First-principles data

Ir2GaBi2 (P-3m1) by DFT-r2SCAN → net magnetic moment 0.0 μB/atom
Ba$_5$Nb$_2$O$_{10}$ (C2, monoclinic) by r2SCANh → theoretical band gap 3.8 eV